DFT results

r²SCAN+D3(BJ) gives Cs₂SiF₆ (space group Fm-3m) a formation energy of -3.41 eV per atom. Measurements on it find a formation enthalpy of -2801 kJ/mol (298 K).
r²SCAN+rVV10 predicts that ScBN₂ (space group P-6m2) has a density of states within about 0.4 eV of the Fermi level of 0.249 states/eV per atom.